{"compound": "CrAlF6", "space_group": "R-3, no. 148", "system": "substitutional Pb on the Al site (Pb_Al), 1 out of 4", "method": "PBEsol+DMFT", "largest long-lived d-shell local moment in the paramagnetic state [μ_B]": 2.943, "max. instantaneous d moment [μ_B]": 3.030}
{"compound": "Rh3Ni4", "space_group": "I4/mmm, no. 139", "method": "PBEsol+DMFT", "largest long-lived d-shell local moment in the paramagnetic state [μ_B]": 0.287, "max. instantaneous d moment [μ_B]": 1.304, "quasiparticle mass renormalization": 1.735}